Formula; Symmetry; Method; Remark; Relative energy vs. the Pnma polymorph [meV per atom]
CO2; P4_2/mnm; SCAN; doubtful: it includes the strain energy of another functional's geometry; -4.69